Calculated properties

[HSE06 ΔSCF on r2SCAN geometries] amorphous InGaZnO4 with a low mass density of 5.53 g cm⁻³, O atom (of a hydroxyl; neighbours Ga at 1.89 Å (which has 4 O), In at 2.16 Å (6 O); H at 1.010 Å; 1.01 Å from the defect) at interstitial H (charge -1; as a hydroxyl; nearest metals Ga at 2.3 Å, Zn at 2.6 Å, In at 2.8 Å, In at 2.8 Å and Zn at 2.9 Å) (remark: a learned potential made the glass; it may ionize in a larger cell; metals trap two of the electrons, and in HSE06 such forms are almost never as stable as charge +1; includes a lasting rearrangement of the glass; without the cell's charged background, about 0.2 eV higher per unit of positive charge): ΔEB(O 1s) with respect to the pristine-film O average = 1.24 eV